| formula | space group | system | functional | remark | result |
|---|---|---|---|---|---|
| Li2 Sb1 | P-62c, hexagonal | at the r2SCAN equilibrium geometry | PBEsol + Boltzmann transport with a constant mean free path | the same calculation in r2SCAN missed its lab check; a component's sign depends on the scattering that is assumed; may not be converged; so anisotropic that a polycrystal's value can lie far from the mean | initial slope dρ_H/dB of the ordinary Hall resistivity for B ∥ a at 295 K (negative if electron-like) -0.275 ×10⁻¹⁰ m³/C; low-field ordinary Hall coeff. (295 K, B ∥ c, n-type negative) 12.5 ×10⁻¹⁰ m³/C; ordinary Hall effect (OHE) coefficient averaged over orientations at 295 K (weak field, negative for electrons) 3.97 ×10⁻¹⁰ m³/C |
| Au1 Ba1 Sn3 | I4mm, tetragonal | at the r2SCAN equilibrium geometry | LAK + Boltzmann transport with a constant mean free path | the same calculation in r2SCAN missed its lab check; so anisotropic that a polycrystal's value can lie far from the mean | initial slope dρ_H/dB of the ordinary Hall resistivity for B ∥ a at 295 K (negative if electron-like) 14.5 ×10⁻¹⁰ m³/C; low-field ordinary Hall coeff. (295 K, B ∥ c, n-type negative) 8.89 ×10⁻¹⁰ m³/C; ordinary Hall effect (OHE) coefficient averaged over orientations at 295 K (weak field, negative for electrons) 12.7 ×10⁻¹⁰ m³/C |
| Rh3 Se8 | R-3, rhombohedral | at the r2SCAN equilibrium geometry | PBEsol + Boltzmann transport with a constant relaxation time | the same calculation in r2SCAN missed its lab check on Hall coefficients for a constant mean free path; so anisotropic that a polycrystal's value can lie far from the mean | initial slope dρ_H/dB of the ordinary Hall resistivity for B ∥ a at 295 K (negative if electron-like) -4.99 ×10⁻¹⁰ m³/C; low-field ordinary Hall coeff. (295 K, B ∥ c, n-type negative) -11.9 ×10⁻¹⁰ m³/C; ordinary Hall effect (OHE) coefficient averaged over orientations at 295 K (weak field, negative for electrons) -7.29 ×10⁻¹⁰ m³/C |
| Nb1 Rh1 | P4/mmm, tetragonal | at the r2SCAN equilibrium geometry | HSE06 + Boltzmann transport with a constant relaxation time | the same calculation in r2SCAN missed its lab check on Hall coefficients for a constant mean free path; the lattice has imaginary phonons at 295 K in one or more functionals | initial slope dρ_H/dB of the ordinary Hall resistivity for B ∥ a at 295 K (negative if electron-like) 1.38 ×10⁻¹⁰ m³/C; low-field ordinary Hall coeff. (295 K, B ∥ c, n-type negative) 1.00 ×10⁻¹⁰ m³/C; ordinary Hall effect (OHE) coefficient averaged over orientations at 295 K (weak field, negative for electrons) 1.25 ×10⁻¹⁰ m³/C |
| ZrAl3-type MgPd3 | - | at the r2SCAN equilibrium geometry | r²SCAN + Boltzmann transport with a constant relaxation time | this method missed its lab check on Hall coefficients for a constant mean free path; the mean Hall coefficient's sign depends on the scattering that is assumed | initial slope dρ_H/dB of the ordinary Hall resistivity for B ∥ a at 295 K (negative if electron-like) -3.01 ×10⁻¹⁰ m³/C; low-field ordinary Hall coeff. (295 K, B ∥ c, n-type negative) -3.22 ×10⁻¹⁰ m³/C; ordinary Hall effect (OHE) coefficient averaged over orientations at 295 K (weak field, negative for electrons) -3.08 ×10⁻¹⁰ m³/C |
| C14 Laves phase CaCd2 | - | at the r2SCAN equilibrium geometry | PBEsol + Boltzmann transport with a constant relaxation time | the same calculation in r2SCAN missed its lab check on Hall coefficients for a constant mean free path | initial slope dρ_H/dB of the ordinary Hall resistivity for B ∥ a at 295 K (negative if electron-like) 5.02 ×10⁻¹⁰ m³/C; low-field ordinary Hall coeff. (295 K, B ∥ c, n-type negative) 2.33 ×10⁻¹⁰ m³/C; ordinary Hall effect (OHE) coefficient averaged over orientations at 295 K (weak field, negative for electrons) 4.13 ×10⁻¹⁰ m³/C |
| As2 Cu1 Lu1 | P4/nmm, tetragonal | at the r2SCAN equilibrium geometry | r²SCAN + Boltzmann transport with a constant relaxation time | this method missed its lab check on Hall coefficients for a constant mean free path; the mean Hall coefficient's sign depends on the scattering that is assumed; so anisotropic that a polycrystal's value can lie far from the mean | initial slope dρ_H/dB of the ordinary Hall resistivity for B ∥ a at 295 K (negative if electron-like) -11.4 ×10⁻¹⁰ m³/C; low-field ordinary Hall coeff. (295 K, B ∥ c, n-type negative) 0.310 ×10⁻¹⁰ m³/C; ordinary Hall effect (OHE) coefficient averaged over orientations at 295 K (weak field, negative for electrons) -7.50 ×10⁻¹⁰ m³/C |
| Hg2 Rh1 | P4/mmm, tetragonal | - | RPBE + Boltzmann transport with electron-phonon scattering | the same calculation in r2SCAN missed its lab check on Hall coefficients for a constant mean free path | initial slope dρ_H/dB of the ordinary Hall resistivity for B ∥ a at 295 K (negative if electron-like) -0.529 ×10⁻¹⁰ m³/C; low-field ordinary Hall coeff. (295 K, B ∥ c, n-type negative) -0.568 ×10⁻¹⁰ m³/C; ordinary Hall effect (OHE) coefficient averaged over orientations at 295 K (weak field, negative for electrons) -0.542 ×10⁻¹⁰ m³/C; 295 K Hall mobility calculated from directional means (phonon scattering only) 9.5 cm²/Vs |
| Ga2 La1 Rh3 | P6/mmm, hexagonal | at the r2SCAN equilibrium geometry | r²SCAN + Boltzmann transport with a constant mean free path | this method missed its lab check; may not be converged; so anisotropic that a polycrystal's value can lie far from the mean | initial slope dρ_H/dB of the ordinary Hall resistivity for B ∥ a at 295 K (negative if electron-like) -0.739 ×10⁻¹⁰ m³/C; low-field ordinary Hall coeff. (295 K, B ∥ c, n-type negative) 10.3 ×10⁻¹⁰ m³/C; ordinary Hall effect (OHE) coefficient averaged over orientations at 295 K (weak field, negative for electrons) 2.93 ×10⁻¹⁰ m³/C |
| Ni1 P2 Zr2 | P63/mmc, hexagonal | at the r2SCAN equilibrium geometry | r²SCAN + spin-orbit coupling + Boltzmann transport with a constant relaxation time | the same calculation in r2SCAN missed its lab check on Hall coefficients for a constant mean free path | initial slope dρ_H/dB of the ordinary Hall resistivity for B ∥ a at 295 K (negative if electron-like) -30.8 ×10⁻¹⁰ m³/C; low-field ordinary Hall coeff. (295 K, B ∥ c, n-type negative) -20.7 ×10⁻¹⁰ m³/C; ordinary Hall effect (OHE) coefficient averaged over orientations at 295 K (weak field, negative for electrons) -27.4 ×10⁻¹⁰ m³/C |
| Au5 In1 K3 | Imma, orthorhombic | r2SCAN cell and atomic positions, with b > c > a | r²SCAN + spin-orbit coupling + Boltzmann transport with a constant mean free path | the same calculation in r2SCAN missed its lab check | initial slope dρ_H/dB of the ordinary Hall resistivity for B ∥ a at 295 K (negative if electron-like) -19.3 ×10⁻¹⁰ m³/C; initial slope dρ_H/dB of the ordinary Hall resistivity for B ∥ b at 295 K (negative if electron-like) -20.5 ×10⁻¹⁰ m³/C; low-field ordinary Hall coeff. (295 K, B ∥ c, n-type negative) -9.28 ×10⁻¹⁰ m³/C; ordinary Hall effect (OHE) coefficient averaged over orientations at 295 K (weak field, negative for electrons) -16.4 ×10⁻¹⁰ m³/C |
| ScPtIn | P-62m | r2SCAN structure | LAK + Boltzmann transport with a constant relaxation time | the same calculation in r2SCAN missed its lab check on Hall coefficients for a constant mean free path; so anisotropic that a polycrystal's value can lie far from the mean | initial slope dρ_H/dB of the ordinary Hall resistivity for B ∥ a at 295 K (negative if electron-like) 1.43 ×10⁻¹⁰ m³/C; low-field ordinary Hall coeff. (295 K, B ∥ c, n-type negative) 15.3 ×10⁻¹⁰ m³/C; ordinary Hall effect (OHE) coefficient averaged over orientations at 295 K (weak field, negative for electrons) 6.07 ×10⁻¹⁰ m³/C |
| dichromium boride | I4/mcm, tetragonal | at the r2SCAN equilibrium geometry | HSE06 + Boltzmann transport with a constant mean free path | the same calculation in r2SCAN missed its lab check; the lattice has imaginary phonons at 295 K in one or more functionals; a component's sign depends on the scattering that is assumed; so anisotropic that a polycrystal's value can lie far from the mean | initial slope dρ_H/dB of the ordinary Hall resistivity for B ∥ a at 295 K (negative if electron-like) -3.74 ×10⁻¹⁰ m³/C; low-field ordinary Hall coeff. (295 K, B ∥ c, n-type negative) -3.30 ×10⁻¹⁰ m³/C; ordinary Hall effect (OHE) coefficient averaged over orientations at 295 K (weak field, negative for electrons) -3.60 ×10⁻¹⁰ m³/C |
| dihafnium silicide | I4/mcm, tetragonal | at the r2SCAN equilibrium geometry | HSE06 + Boltzmann transport with a constant relaxation time | the same calculation in r2SCAN missed its lab check on Hall coefficients for a constant mean free path; a component's sign depends on the scattering that is assumed; so anisotropic that a polycrystal's value can lie far from the mean | initial slope dρ_H/dB of the ordinary Hall resistivity for B ∥ a at 295 K (negative if electron-like) 1.86 ×10⁻¹⁰ m³/C; low-field ordinary Hall coeff. (295 K, B ∥ c, n-type negative) 27.2 ×10⁻¹⁰ m³/C; ordinary Hall effect (OHE) coefficient averaged over orientations at 295 K (weak field, negative for electrons) 10.3 ×10⁻¹⁰ m³/C |
| Ag1 Pb3 Zr5 | P63/mcm, hexagonal | at the r2SCAN equilibrium geometry | r²SCAN + spin-orbit coupling + Boltzmann transport with a constant relaxation time | the same calculation in r2SCAN missed its lab check on Hall coefficients for a constant mean free path; the mean Hall coefficient's sign depends on the scattering that is assumed; so anisotropic that a polycrystal's value can lie far from the mean | initial slope dρ_H/dB of the ordinary Hall resistivity for B ∥ a at 295 K (negative if electron-like) -5.39 ×10⁻¹⁰ m³/C; low-field ordinary Hall coeff. (295 K, B ∥ c, n-type negative) 6.69 ×10⁻¹⁰ m³/C; ordinary Hall effect (OHE) coefficient averaged over orientations at 295 K (weak field, negative for electrons) -1.36 ×10⁻¹⁰ m³/C |
| fluorite-type PtIn2 | - | at the r2SCAN equilibrium geometry | r²SCAN + spin-orbit coupling + Boltzmann transport with a constant relaxation time | the same calculation in r2SCAN missed its lab check on Hall coefficients for a constant mean free path | low-field Hall coefficient R0 at T = 295 K 1.19 ×10⁻¹⁰ m³/C |